Simulation summary

At the DD-PBE0 level, missing oxygen atom in a low-density amorphous InGaZnO4 network of 5.53 g/cm³ (168-atom sample no. 2, Fermi level at the conduction band minimum, against ½O2) (remark: a learned potential made the glass; not checked against measurements) shows a formation energy at the most stable site in charge state +2 of 3.69 eV and a formation energy at the most stable site in charge state 0 of 2.92 eV.